Task: estimate the dielectric-dependent range-separated hybrid r²SCAN result for interstitial H inside the layer in free-standing monolayer GaSe.
Answer: most stable charge state for EF at midgap 1 e, most positive stable charge state 1 e and stable charge state, min. -1 e